Simulation summary

1. Zr5TaGe4 (P4/m), In substituting for Ge, 1 in 12: r²SCAN unit-cell edge length a 7.141 Å, c-axis length 3.765 Å, ⟨d⟩ from the doped site to its 9 NNs 2.867 Å, volume change per atom 1.424 %
2. Ca₅Ga₂N₄ (P2₁/c): r²SCAN unit-cell edge length a 6.056 Å, cell length b 14.26 Å, c-axis length 4.842 Å
3. Fe₅Ga₂Al (I4/mmm): PBEsol unit-cell edge length a 4.071 Å, c-axis length 11.09 Å
4. Fe₃Pt (Pm-3n), Co replacing Fe, substituted fraction x = 1/24: r²SCAN unit-cell edge length a 4.720 Å, ⟨d⟩ from the doped site to its 14 NNs 2.733 Å, volume change per atom -0.227 %
5. Zr10Ga3Bi3 (P-62m): r²SCAN unit-cell edge length a 8.403 Å, c-axis length 5.763 Å
6. ZrTi₂Sn₂Se₁₀, nanosheet: r²SCAN unit-cell edge length a 3.733 Å, cell length b 16.36 Å, vertical distance between the top and bottom atoms 3.222 Å
7. pseudobrookite-type magnesium dititanate, P replacing O (next to 1 Mg and 3 Ti), substituted fraction x = 1/30: HSE06 unit-cell edge length a 3.777 Å, cell length b 9.822 Å, c-axis length 10.04 Å, ⟨d⟩ from the doped site to its 4 NNs 2.431 Å, volume change per atom 3.272 %
8. Y₂Pd₉Te (P4/mmm), In replacing Pd (site 2 of 4), substituted fraction x = 1/36: r²SCAN unit-cell edge length a 4.078 Å, c-axis length 12.36 Å, ⟨d⟩ from the doped site to its 12 NNs 2.937 Å, volume change per atom 0.782 %